Computed values

We ran SevenNet-0 (machine-learned potential) on Mo1 Pt1 Ti3(001) (#63) (8.8 Å thin film) and found that its E_surf is 1.8 J/m^2.